Crystal & Space group & Case & experimental value & Theory & Remark & Result \\
\hline
silver barium iridium hydride (AgBaIrH₆) & F4̄3m, No. 216 & - & - & HSE & - & theoretical band gap 4.38 eV \\
HfTiGe2Si2 & C2 & - & - & HSE & - & theoretical band gap 0.00 eV \\
PbGe₃Si & Imm2, No. 44 & +3% uniaxial strain along [010] & - & r2SCAN+SOC & - & DOS near EF (about ±0.2 eV) 0.078 states/eV per atom \\
SnGe2Si5 & Pmm2 & -3.6% biaxial strain in the (100) plane & - & LDA & - & energy difference ΔE with respect to the unstrained lattice 29.32 meV atom⁻¹; average in-plane normal stress (+ tensile, − compressive) -5.985 GPa \\
Ga₄Al₃PAs₆ & R3m, No. 160 & -3% uniaxial strain along [0001] & - & GGA-PBEsol & without LO-TO splitting & highest-frequency Γ mode without LO–TO splitting 408 cm^-1 \\
Cd₃STe₂ & P3̄m1, No. 164 & on the lattice of Ca3STe2 & - & GGA-PBEsol & - & DOS near EF (about ±0.2 eV) 0.395 states/eV per atom \\
ZrCoNiZn & F-43m & - & - & HSE & - & volume 13.7 A^3/atom \\
intermetallic HfTiZrPd & P4mm, No. 99 & - & - & SevenNet-0 (machine-learned potential) & - & lowest optical phonon frequency at Γ (imaginary shown as negative) 64.87 cm^-1 \\
B₂NP & I4̄2d, No. 122 & -1% uniaxial strain along [100] & - & r²SCAN & - & energy difference ΔE with respect to the unstrained lattice 1.330 meV atom⁻¹; uniaxial stress (tension positive) -4.696 GPa \\
Ga₄Al₄TeSe₇ & P3m1, No. 156 & +2% uniaxial strain along [11-20], other dimensions held & - & r2SCAN+D3(BJ) & - & nearest-neighbor distance averaged over all atoms 2.468 Å; minimum first-shell coordination distance d_min of Ga 2.423 Å; maximum distance from Ga to its first-shell neighbors 2.599 Å \\
intermetallic NbAl₂ & Pmmn, No. 59 & - & - & HSE & - & DOS near EF (about ±0.2 eV) 0.423 states/eV per atom \\
rock salt CaO & Fm3̄m, No. 225 & -1.6% biaxial strain in the (111) plane & unstrained CaO (NaCl type, Fm-3m): electronic permittivity 3.28, refractive index 1.84 (average over various wavelengths) & GGA-PBEsol & - & lowest optical phonon frequency at Γ (imaginary shown as negative) 288.0 cm^-1; mean high-frequency relative permittivity 3.870; orientationally averaged refractive index in the long-wavelength limit 1.967; birefringence (ne − no) 0.012 \\